Calculated properties

At the r2SCAN level, ε-Ag3Sn(001) surface (Pmmn, no. 59) (outermost layer 2 Ag, subsurface AgSn) shows an isotropic surface stress f (tensile positive) of 0.6 N/m.

At the r2SCAN level, tetragonal Ti3PtGa2(001) surface (P4/mmm, no. 123) (outermost layer Ti, subsurface Pt) shows a vacuum work function of 3.9 eV.